Calculated properties

[r2SCAN-D4//ωB97X-D3(BJ) (ωB97X-V for some structures)] gas-phase reaction Ni(dmap)2 + H → Ni(CH3N(CH3)CHCH(CH3)O)(dmap) + H2, dmap: 1-dimethylamino-2-propoxide (remark: the same calculation in ωB97M-V missed its lab check on transition metals' reaction enthalpies; spin-contaminated): H(products) − H(reactants) at 298 K = -86.7 kJ mol⁻¹
[ωB97M(2)//PBE0-D3(BJ)] gas-phase reaction Ge(nPr)4 → GeH(nPr)3 + propene (remark: not checked against measurements): molar enthalpy of reaction, Δ_rH_m, at 298 K = 109.4 kJ mol⁻¹
[r2SCAN-D4//PBE0-D3(BJ)] gas-phase reaction Al(MeCp)(CH3)2 → AlH(CH3)2 + cyclo[C(CH2)CHCHCHCH] (remark: the same calculation in ωB97M-V missed its lab check): 298 K enthalpy of reaction = 200.8 kJ mol⁻¹
[rev-vdW-DF2//PBE0-D3(BJ)] the gas-phase reaction WOF2 → WOF + F: 298 K enthalpy of reaction = 626.9 kJ mol⁻¹
[rev-vdW-DF2//PBE0-D3(BJ)] gas-phase reaction Al(CH3CH(CH2)CH3)Br2 → AlHBr2 + CH3C(CH2)CH3 (remark: the same calculation in ωB97M-V missed its lab check): 298 K enthalpy of reaction = 103.3 kJ mol⁻¹
[PW6B95-D3(BJ)//ωB97X-D3(BJ)] addition MoO2I2(g) + NH3(g) → Mo(NH2O)(OH)I2(g) (remark: not checked against measurements): H(products) − H(reactants) at 298 K = 175.9 kJ mol⁻¹
[CCSD(T)//PBE0-D3(BJ)] gas-phase reaction SiH3(NHEt) → SiH2 + EtNH2 (remark: not checked against measurements): molar enthalpy of reaction, Δ_rH_m, at 298 K = 272.5 kJ mol⁻¹
[PBE0-D3(BJ)] gas-phase reaction Mg(vinyl)2 → MgH(vinyl) + C2H2 (remark: not checked against measurements): molar enthalpy of reaction, Δ_rH_m, at 298 K = 179.4 kJ mol⁻¹, molar reaction entropy Δ_rS_m at 298 K and 1 bar = 124 J/(mol K)
[r2SCAN+rVV10//PBE0-D3(BJ)] gas-phase reaction cyclo[C(CH3)(SiH3)CHCHCHCH] → cyclo[CH(CH3)CHCHCHCH] + SiH2 (remark: not checked against measurements): 298 K enthalpy of reaction = 265.7 kJ mol⁻¹
[r2SCAN-D4//ωB97X-D3(BJ)] BCl3 + NH3 → BCl2NH2 + HCl (gas-phase protonolysis): H(products) − H(reactants) at 298 K = -51.0 kJ mol⁻¹
[CCSD(T)//PBE0-D3(BJ)] gas-phase reaction Al(CH3CH(CH2)CH3)2(CH3O) → Al(CH3CH(CH2)CH3)(CH3O)(CH3) + CH3CHCH2 (remark: the same calculation in ωB97M-V missed its lab check): 298 K enthalpy of reaction = 74.5 kJ mol⁻¹
[PBE0-D3(BJ)//ωB97X-D3(BJ)] gas-phase silylation Ru(EtCp)(dmpd) + SiH4 → Ru(SiH3)(dmpd) + EtCpH, EtCpH: 1-ethylcyclopentadiene, dmpd: 2,4-dimethylpentadienyl (remark: not checked against measurements): H(products) − H(reactants) at 298 K = 254.1 kJ mol⁻¹
[r2SCAN+rVV10//PBE0-D3(BJ)] gas-phase reaction Al(C2H5)2(CH3) → AlH(C2H5)(CH3) + C2H4 (remark: the same calculation in ωB97M-V missed its lab check): 298 K enthalpy of reaction = 128.2 kJ mol⁻¹
[ωB97M(2)//PBE0-D3(BJ)] gas-phase reaction cyclo[CH2CH2CH2CHCH] → cyclo[CH2CH2CHCHCH] + H (remark: not checked against measurements): 298 K enthalpy of reaction = 353.6 kJ mol⁻¹
[r2SCAN-D4//ωB97X-D3(BJ)] the gas-phase reaction HfCp2Cl2 + cyclo[NHSiH2NHSiH2] → Hf(NHSiH2NHSiH2Cl)Cp2Cl, second reactant: a molecular model of a silazane ring of two Si; surface modeled: silicon nitride (remark: not checked against measurements; a structure keeps a stray imaginary mode): H(products) − H(reactants) at 298 K = -62.2 kJ mol⁻¹
[PW6B95-D3(BJ)//ωB97X-D3(BJ)] addition WO2Cl2(g) + NH3(g) → W(NH2O)(OH)Cl2(g) (remark: not checked against measurements; strong spin-orbit coupling is left out): H(products) − H(reactants) at 298 K = 273.4 kJ mol⁻¹
[CCSD(T)//ωB97X-D3(BJ)] formation of TaI4 and CH3I from TaI5 and CH3 via gas-phase abstraction (remark: the same calculation in ωB97M-V missed its lab check on transition metals' reaction enthalpies; strong spin-orbit coupling is left out): H(products) − H(reactants) at 298 K = -50.5 kJ mol⁻¹
[PW6B95-D3(BJ)//ωB97X-D3(BJ)] the gas-phase silylation Ga(C2H5)3 + SiH4 → Ga(C2H5)2(SiH3) + C2H6 (remark: not checked against measurements): H(products) − H(reactants) at 298 K = -38.8 kJ mol⁻¹
[PBE0-D3(BJ)] gas-phase reaction CH2CHCHCHCCH → CH2CHCHCCCH + H (remark: not checked against measurements): 298 K enthalpy of reaction = 400.0 kJ mol⁻¹, ΔrS at 298 K, 1 bar = 129 J/(mol K)
[CCSD(T)//PBE0-D3(BJ)] gas-phase reaction Ti(OEt)4 + H2O → Ti(OH)(OEt)3 + EtOH (remark: not checked against measurements): molar enthalpy of reaction, Δ_rH_m, at 298 K = 13.9 kJ mol⁻¹
[CCSD(T)//PBE0-D3(BJ)] the gas-phase reaction CoBr2 + SiH4 → CoHBr + SiH3Br (remark: not checked against measurements): molar enthalpy of reaction, Δ_rH_m, at 298 K = 85.4 kJ mol⁻¹
[PBE0-D3(BJ)] gas-phase reaction Rh(OAc)3 + NH3 → Rh(NH2)(OAc)2 + AcOH (remark: not checked against measurements): molar enthalpy of reaction, Δ_rH_m, at 298 K = 95.9 kJ mol⁻¹, molar reaction entropy Δ_rS_m at 298 K and 1 bar = 39 J/(mol K)
[PW6B95-D3(BJ)//ωB97X-D3(BJ)] gas-phase reaction HfCp2Cl2 + cyclo[CH2SiH2CH2SiH2] → Hf(CH2SiH2CH2SiH2Cl)Cp2Cl, second reactant: a molecular model of a carbosilane ring of two Si; surface modeled: a low-k organosilicate (remark: not checked against measurements): H(products) − H(reactants) at 298 K = -11.3 kJ mol⁻¹
[PBE0-D3(BJ)//ωB97X-D3(BJ)] Hf(CH3O)4 + HCl → Hf(CH3O)3Cl + CH3OH (gas-phase protonolysis) (remark: the same calculation in ωB97M-V missed its lab check on transition metals' reaction enthalpies): H(products) − H(reactants) at 298 K = -40.4 kJ mol⁻¹
[r2SCAN-D4//PBE0-D3(BJ)] gas-phase reaction MoCpMe(CO)3 + NH3 → MoMe(NH2)(CO)3 + CpH (remark: not checked against measurements): molar enthalpy of reaction, Δ_rH_m, at 298 K = 186.3 kJ mol⁻¹
[ωB97M-V//ωB97X-D3(BJ)] the gas-phase protolysis Co(tmeda)Cl2 + HI → Co(tmeda)ClI + HCl, tmeda: tetramethylethylenediamine (remark: this method missed its lab check on transition metals' reaction enthalpies): H(products) − H(reactants) at 298 K = -14.5 kJ mol⁻¹, ΔG of reaction at 100 °C and 1 bar = -14.1 kJ mol⁻¹, ΔG of reaction at 200 °C and 1 bar = -13.7 kJ mol⁻¹, ΔG of reaction at 300 °C and 1 bar = -13.4 kJ mol⁻¹, ΔG of reaction at 400 °C and 1 bar = -12.9 kJ mol⁻¹
[CCSD(T)//ωB97X-D3(BJ)] gas-phase reaction MoO2Br2 + Si(OCH3)(OSiH3)3 → MoO2(CH3O)Br + SiBr(OSiH3)3, second reactant: a molecular model of a methoxy group; surface modeled: silica (remark: not checked against measurements): H(products) − H(reactants) at 298 K = 40.4 kJ mol⁻¹
[ωB97M-V//ωB97X-D3(BJ) (ωB97X-V for some structures)] the gas-phase oxidative addition MoCp(CO)(NO) + CH3CH2I → Mo(C2H5)CpI(CO)(NO) (remark: this method missed its lab check on transition metals' reaction enthalpies): H(products) − H(reactants) at 298 K = -160.4 kJ mol⁻¹, ΔG of reaction at 100 °C and 1 bar = -89.1 kJ mol⁻¹, ΔG of reaction at 200 °C and 1 bar = -69.7 kJ mol⁻¹, ΔG of reaction at 300 °C and 1 bar = -50.6 kJ mol⁻¹, ΔG of reaction at 400 °C and 1 bar = -31.6 kJ mol⁻¹
[r2SCAN-D4//ωB97X-D3(BJ)] ligand-exchange pathway from MoOCl4 + Si2H6 to MoH(O)Cl3 + SiH3SiH2Cl in the gas phase (remark: not checked against measurements): H(products) − H(reactants) at 298 K = -17.4 kJ mol⁻¹
[PBE0-D3(BJ)//ωB97X-D3(BJ)] gas-phase SiH2Cl2 activation by Co(CO)3 through oxidative addition to yield Co(SiH2Cl)Cl(CO)3 (remark: the same calculation in ωB97M-V missed its lab check on transition metals' reaction enthalpies): H(products) − H(reactants) at 298 K = -34.2 kJ mol⁻¹
[ωB97M-V//PBE0-D3(BJ)] gas-phase reaction Ir(acac)3 → Ir(acac)2(CH3) + CH3C(O)CHCO, acac: acetylacetonate (remark: not checked against measurements): 298 K enthalpy of reaction = 223.3 kJ mol⁻¹
[PBE0-D3(BJ)//ωB97X-D3(BJ)] gas-phase abstraction Ir(MeCp)(chd) + OH → Ir(cyclo[CH2CHCHCHCHCH])(MeCp) + H2O, chd: 1,3-cyclohexadiene (remark: the same calculation in ωB97M-V missed its lab check on transition metals' reaction enthalpies): H(products) − H(reactants) at 298 K = -117.1 kJ mol⁻¹